First-principles data

DFT-PBEsol gives the indium gallium aluminum nitride InGa₄AlN₆ (P3) an effective mass of electrons of 0.17 m_0. DFT-HSE06 predicts that Ag₂InBS₄ (I4̄) has an effective mass of electrons of 0.21 m_0. optPBE-vdW gives ordered Sr₃.₅Ca₀.₅NiS₆ (R32) an effective mass of electrons of 0.67 m_0. DFT (LDA) predicts that MgAl₂Se₂Te₂ (C2) has an effective mass of electrons of 0.32 m_0. HLE16 predicts that B₄P₃As (I4̄2m) (remark: doubtful) has an effective mass of electrons of 0.34 m_0. rev-vdW-DF2 predicts that Mg₄TeSeCl₄ (C2/m) has an effective mass of electrons of 0.44 m_0. HISS predicts that MoInO4 (Cmmm) (remark: doubtful) has an effective mass of electrons of 2.05 m_0. DFT-r2SCAN predicts that MgCd3Se2Te2 (Cm) has an effective mass of electrons of 0.12 m_0. AM05 predicts that Ba4Bi2S (I4/mmm) has an effective mass of electrons of 0.08 m_0. optB88-vdW gives TlHClBr (Cm) an effective mass of electrons of 0.55 m_0. DFT (LDA) predicts that HfSSe (C2/c) (remark: doubtful) has an effective mass of electrons of 0.48 m_0. r2SCAN+D3(BJ) gives AgHS (Aem2) an effective mass of electrons of 0.56 m_0. DFT (LDA) predicts that BiSbSTeSe (Cm) has an effective mass of electrons of 0.42 m_0. HSEsol predicts that the calcium tin selenide Ca₂SnSe₄ (Pbam) has an effective mass of electrons of 0.28 m_0. HISS gives SnZnSSe (P3m1) an effective mass of electrons of 0.57 m_0. DFT-PBEsol predicts that Be3Zn3Si5GeAs12 (P1) (remark: doubtful) has an effective mass of electrons of 0.35 m_0.